Calculated properties

| Crystal | System | Method | Remark | Result |
|---|---|---|---|---|
| α-cristobalite SiO2(101) with 4.9 single silanols per nm² | reaction O-SiMe2(NMe2)* + OH → O-SiMe(NMe2)(CH2)* + H2O (hydrogen abstraction by a radical; following O-H* + SiMe2(NMe2)2 → O-SiMe2(NMe2)* + HNMe2; the grafted Si is bonded to one O of the surface), 1.63 nm² cell | r²SCAN+rVV10 | not checked against measurements; no saddle was found | activation barrier (from the start of the path) 0.00 eV; overall barrier (largest rise from any state to a later one, desorption included) 0.17 eV |
| Si(100)-(2×1), with one Cl on each dimer atom | etch step (*Ge)2(*GeCl)SiCl + HCl(g) → (*Ge)2SiCl2 + *GeHCl (HCl breaking the Si-Ge dimer bond; Ge in place of three of the site's Si neighbours), 1.18 nm² cell | ωB97M-V//r²SCAN+rVV10 | r2SCAN+rVV10 missed its lab check on barriers | activation barrier (from the adsorbed state) 1.96 eV; transition-state energy (relative to the separated reactants) 1.79 eV; reverse barrier 1.78 eV |